First-principles data

Q: What does r2SCAN+U give for monoclinic lithium nickel oxide (Li2Ni3O5) [C2/m, #12]?
A: The formation energy is -1.43 eV/atom.